Within r²SCAN, Hf₂₃TiN₁₂ (#25) is found to have a density of 13.07 g/cm³, an energy above competing phases of 19 meV/atom, a cohesive energy of 7.14 eV/atom and a states at Fermi level of 0.42 per eV per atom. Within r²SCAN, a neutral O monovacancy in La₃CO₂ (#71) (O-rich) is found to have a formation energy of 6.91 eV. a ZrTi₃N₄(201) slab (#65) was studied in the study of adsorption in HSE06+D4 (starting from r2SCAN's structures), where its adsorption energy of H by HSE06+D4 equals -0.20 eV, its adsorption energy of OH by HSE06+D4 equals -1.73 eV and its adsorption energy of H less that of OH by HSE06+D4 equals 1.54 eV. Y₁₁WF₃₆ (#1) was studied in r²SCAN, where its formation energy equals -4.24 eV/atom. Within r²SCAN, Hf₃₆CoSi₁₇C₁₈ (#187) (non-spin-polarized) is found to have a calculated band gap of 0.00 eV. Within r²SCAN, Sc₅SnTe₅ (#12) is found to have a volume of 27.6 Å³/atom. RbPdCd₃ (#74) was studied in r²SCAN, where its formation energy equals -0.20 eV/atom. BiIn₂S₄ (#126) was studied in r²SCAN, where its magnetic moment equals 0.00 μB/atom. Li₃GdAs₂ (#164) was studied in r²SCAN, where its formation energy equals -1.14 eV/atom. Within r²SCAN, MgRh₆SiAs₃ (#187) is found to have a shear modulus of 66 GPa and a Young's modulus of 179 GPa. Within r²SCAN, a 4H-Ag(101̄2) slab (#194) is found to have a surface energy of 0.97 J/m2. In experiments on Ag (Fm-3m), the mean surface energy is 1.14 J/m² (crystal-vapor). Within r²SCAN, the (201) surface of V2O3 (Ia-3) is found to have a surface energy of 1.73 J/m2.